{"formula": "beta-K2SO4-type Ba2SiO4", "xc": "r²SCAN", "shear modulus [GPa]": 38, "Young's modulus [GPa]": 98}
{"formula": "Au3 La1 Si2", "sg": "Cmcm, orthorhombic", "xc": "r2SCAN+rVV10", "shear modulus [GPa]": 45, "Young's modulus [GPa]": 120}
{"formula": "Li4 Se8 Sn3", "sg": "R-3m, rhombohedral", "xc": "r²SCAN", "shear modulus [GPa]": 18, "Young's modulus [GPa]": 46}
{"formula": "Cu3 Mg2 Pd1", "sg": "R-3m, rhombohedral", "xc": "r²SCAN", "shear modulus [GPa]": 49, "Young's modulus [GPa]": 128}
{"formula": "Fe1 Te2 V1", "sg": "P-3m1, trigonal", "xc": "r²SCAN", "shear modulus [GPa]": 30, "Young's modulus [GPa]": 78}
{"formula": "C1 N2 Zr6", "sg": "P-31m, trigonal", "xc": "r²SCAN", "shear modulus [GPa]": 78, "Young's modulus [GPa]": 198}
{"formula": "Ni1 P3 Si2", "sg": "Imm2, orthorhombic", "xc": "r²SCAN", "shear modulus [GPa]": 62, "Young's modulus [GPa]": 158}
{"formula": "Cu3FeS4", "sg": "I-42m", "xc": "r²SCAN", "shear modulus [GPa]": 22, "Young's modulus [GPa]": 61}
{"formula": "Ba9 O24 Sc2 Si6", "sg": "R-3, rhombohedral", "xc": "r²SCAN", "shear modulus [GPa]": 52, "Young's modulus [GPa]": 132}
{"formula": "Mo1 N2 Y1", "sg": "P-1, triclinic", "xc": "r²SCAN", "shear modulus [GPa]": 133, "Young's modulus [GPa]": 327}
{"formula": "Cs2CoSiO4", "sg": "I-4", "xc": "r2SCAN+U", "shear modulus [GPa]": 25, "Young's modulus [GPa]": 68}
{"formula": "Al1 N1 O1 Zn1", "sg": "Pna2_1, orthorhombic", "xc": "r²SCAN", "shear modulus [GPa]": 79, "Young's modulus [GPa]": 204}